HSE run on RhCd₇Hg₈O₁₆ in C2/m, no. 12 finished: net spin moment = 0.00 μB per atom
r²SCAN run on IrTiZr in P4/nmm, no. 129 finished: net spin moment = 0.00 μB per atom
r²SCAN run on La2Bi in I4/mmm finished: net spin moment = 0.34 μB per atom
r²SCAN run on Sr2MnSi2O7 in P-421m finished: net spin moment = 0.00 μB per atom